Computed values

Formula; Symmetry; Case; Theory; Remark; Result
reaction Cu(cyclo[CCHCHCHCH])(P(CH3)3)* → Cu(P(CH3)3)* + cyclo[CCHCHCHCH]* on Al/Cu-terminated η2-CuAl(001) (axes b < c < a); -; -; optB88-vdW//rev-vdW-DF2; the same calculation in rev-vdW-DF2 missed its lab check; activation barrier from the adsorbed reactant 0.75 eV
2×1-reconstructed Si(100) slab with both atoms of every dimer singly H-terminated; -; "N atom (in C4H12N2Sb; bonded to 2 C and Sb; one of 2 alike) of the adsorbed product of the step Si-H* + Sb(NMe2)3 → Si-Sb(NMe2)2* + HNMe2, coverage 0.85 per nm²"; HSE06 ΔSCF on r2SCAN+rVV10 geometries; "its lab check passed, but had no case like this; the product may have lower forms; less sure, as electrons probably drifted into a level that the hole pulls down"; core-level N 1s binding energy (from the vacuum level of the adsorbate-free surface, calibrated to one measured line) 402.43 eV
Hf on Si's site near the interface of pseudomorphic Si0.75Ge0.25 on Si(001); -; 2.1 Å into the Si0.75Ge0.25 from interface 1, at a site bonded to 4 Si, Fermi level at the VBM of Si0.75Ge0.25, against hcp Hf and Si; r²SCAN; "one site in one model; includes a wider rearrangement of the stack; not checked against measurements"; formation energy (charge +2) 3.20 eV
rutile SnO2; P4_2/mnm; Hg dopant on a Sn site, charge 0, spin 1, about D2h symmetry, nucleus: O with 2 Sn at 2.04 to 2.05 Å and 1 Hg at 2.17 Å, 2.17 Å from the atom with the most spin, mean of 4 alike; HSE06; -; "principal ¹⁷O hyperfine value (smallest in size) -8.39 MHz; principal ¹⁷O hyperfine value (middle in size) -8.98 MHz; principal ¹⁷O hyperfine value (largest in size) -70.6 MHz; core-polarization part of the isotropic ¹⁷O hyperfine coupling 17.3 MHz"
gas-phase ion-pair formation e⁻ + MgCp(vinyl) → MgCp⁺ + C2H3⁻ + e⁻; -; -; r2SCAN-D4//ωB97X-D3(BJ); not checked against measurements; thermochemical threshold energy at 0 K 8.96 eV
Ge(001)-(2×1)-H surface; -; neutral Al atom on Ge's site, 1.28 nm² cell; HSE06-D3(BJ)//r2SCAN+rVV10; r2SCAN+rVV10 missed its lab check; "segregation energy from the ninth atomic layer to the sixth atomic layer (negative if favourable) 0.01 eV; segregation energy from the ninth atomic layer to the top atomic layer, with that site's H gone to the gas as ½ H2 (negative if favourable) 0.09 eV"
the gas-phase dissociation NbF5(thf) → NbF4(thf) + F; -; thf: tetrahydrofuran; B2GP-PLYP-D3(BJ)//ωB97X-D3(BJ); not checked against measurements; bond dissociation energy at 0 K 5.45 eV
hydrogen-passivated (2×1) reconstruction of the germanium (001) surface, outside the reaction site; -; reaction SiF4(g) → SiF3* + F* (dissociative adsorption) at the two atoms of one dimer (bare Ge and bare Ge), 2.56 nm² cell; transition-state theory on RPBE//r2SCAN+rVV10; r2SCAN+rVV10 missed its lab check on barriers; "log10 of the rate of crossing the barrier in s⁻¹ (from the gas at 1 Torr, per free site, 300 °C) -7.1; log10 of the rate of crossing the barrier in s⁻¹ (from the gas at 1 Torr, per free site, 400 °C) -5.8; log10 of the rate of crossing the barrier in s⁻¹ (from the gas at 1 Torr, per free site, 500 °C) -4.7"
parallel-plate capacitor of wurtzite-type Al0.67Sc0.33N(0001) with both Mo(110) plates grounded; -; 8 cation planes thick, ordered alloy with zigzag chains of the rarer cation, bcc Mo strained to fit the film, abrupt single-domain model, polarized from bottom to top, with one N vacancy in the layer of cation plane 2 from the bottom, one per 83 Å², neutral cell, planes counted from the interface that the polarization points away from; r2SCAN+rVV10; not checked against measurements; "out-of-plane polar cation-anion offset in cation plane 1 0.47 Å; out-of-plane polar cation-anion offset in cation plane 2 0.49 Å; out-of-plane polar cation-anion offset in cation plane 3 0.52 Å; out-of-plane polar cation-anion offset in cation plane 4 0.52 Å; out-of-plane polar cation-anion offset in cation plane 5 0.52 Å; out-of-plane polar cation-anion offset in cation plane 6 0.52 Å"
MoO2Cl2 on an initially clean (100) surface of NiO; -; coverage 0.73 per nm², intact; rev-vdW-DF2//r2SCAN+rVV10; "not checked against measurements; no Hubbard U"; adsorption energy (negative if bound) -1.78 eV
amorphous In-Ga-Zn oxide (In:Ga:Zn = 2:3:1); -; "In atom (bonded to 6 O; 2.86 Å from the defect) at interstitial H (charge -1; as a hydroxyl; nearest metals In at 2.6 Å, Ga at 2.8 Å, In at 2.9 Å, Ga at 3.0 Å and In at 3.1 Å)"; HSE06 on r2SCAN geometries; "such values missed their lab check, which had only other elements; a learned potential made the glass; metals trap two of the electrons, and in HSE06 such forms are almost never as stable as charge +1; includes a lasting rearrangement of the glass"; quadrupole coupling C_Q of ¹¹⁵In 243 MHz
reactant complex of the gas-phase oxidative addition Ir(EtCp)(CO) + SiH2Cl2 → Ir(SiH2Cl)(EtCp)Cl(CO); -; triplet; ωB97M-V//ωB97X-D3(BJ); "not checked against measurements; strong spin-orbit coupling is left out"; enthalpy at 298 K relative to the separated reactants -20.1 kJ/mol